Simulation summary

| Crystal | Symmetry | Method | Remark | Enthalpy of formation [eV atom⁻¹] |
|---|---|---|---|---|
| RbKNb2O6 | Amm2 | GGA-PBEsol | - | -2.61 |
| tungsten rhenium selenide (WReSe4) | P-6m2 | SevenNet-l3i5 (machine-learned potential) | doubtful: it includes the strain energy of another functional's geometry | -0.30 |
| MnPtCoPd intermetallic | P4mm | GGA-PBEsol | not the ground state | -0.06 |
| indium gallium aluminum phosphide (InGa3Al2P6) | Cm | GGA-PBEsol | doubtful: it includes the strain energy of another functional's geometry | -0.41 |